Computed values

Calculations on In2Ir [Fm-3m, No. 225] with BLYP yield a DOS within ~0.2 eV of EF of 0.521 states/eV per atom, a mean carrier speed at the Fermi energy of 7.746 10⁵ m/s, an isotropic shear modulus μ (Hill approximation) of 28.28 GPa, a Hill-averaged Young's modulus of 76.46 GPa, a single-crystal elastic constant C11 of 122.1 GPa and a single-crystal elastic constant C12 of 67.86 GPa.
Calculations on AlTl2F6 [C2/m, No. 12] with GGA-PBEsol yield a DOS within ~0.2 eV of EF of 0.342 states/eV per atom, an isotropic shear modulus μ (Hill approximation) of 15.16 GPa, a Hill-averaged Young's modulus of 40.97 GPa, a Hill-averaged Poisson ratio of 0.351, an isotropic aggregate VP of 3.133 km/s and a transverse acoustic velocity vT in polycrystalline form of 1.499 km/s.
Calculations on CoNb3 [P4/mmm, No. 123] (at the lattice parameters of Nb3Ru) with AM05 yield a DOS within ~0.2 eV of EF of 0.899 states/eV per atom, a mean carrier speed at the Fermi energy of 3.740 10⁵ m/s, a DOS spin polarization near EF of 15.36 % and a largest local magnetic moment (spin contribution) of 0.964 Bohr magnetons.
With WC, we obtain for rock-salt LuBi [Fm-3m] (-1.5% uniaxial strain along [001]) a DOS within ~0.2 eV of EF of 0.152 states/eV per atom, a mean carrier speed at the Fermi energy of 7.683 10⁵ m/s, a strain energy Es of 3.327 meV atom⁻¹ and a tension-positive uniaxial stress of -2.444 GPa.
Calculations on CaIrGaSn [Cmc21] (at 2 GPa) with HISS yield a DOS within ~0.2 eV of EF of 0.347 states/eV per atom.
With r²SCAN, we obtain for Ta8Hg [I4/mmm] (+1.6% uniaxial strain along [110]) a DOS within ~0.2 eV of EF of 0.773 states/eV per atom, a strain energy Es of 2.977 meV atom⁻¹ and a tension-positive uniaxial stress of 3.179 GPa.
Calculations on NbS2 [R-3m, No. 166] (under biaxial strain of -1.2% in the (0001) plane) with GFN1-xTB (tight binding) yield a DOS within ~0.2 eV of EF of 1.044 states/eV per atom, a mean carrier speed at the Fermi energy of 2.097 10⁵ m/s, a strain energy Es of 1.012 meV atom⁻¹ and a mean in-plane stress (negative in compression) of -1.181 GPa.
With r²SCAN, we obtain for Ni2PdCoSi4 [Pm, No. 6] (under biaxial strain of +3% in the (001) plane) a DOS within ~0.2 eV of EF of 0.266 states/eV per atom and a mean in-plane stress (negative in compression) of 8.181 GPa.